Calculated properties

HSE12s run on (0 1 0) RbHS surface (space group P21/m, no. 11), 20.2 Å thick (remark: doubtful: it includes the strain energy of another functional's geometry) finished: surface energy γ = 0.19 J/m2